First-principles data

Within r2SCAN meta-GGA, Ga6N3PAs2 in P3m1, no. 156 (remark: doubtful: the result may have an error that comes from the set-up or the analysis) is found to have an average distance from the Ga site to the atoms in its nearest-neighbour shell of 2.155 Å.
SbGa3N4 in Cm, no. 8 was studied in r2SCAN meta-GGA, where its average distance from the Ga site to the atoms in its nearest-neighbour shell equals 1.896 Å.